DFT (r2SCAN) predicts that the (110) surface of Y3Cu4Zn2 (C2/m) (7.8 Å film) has an E_surf of 1.31 J/m^2.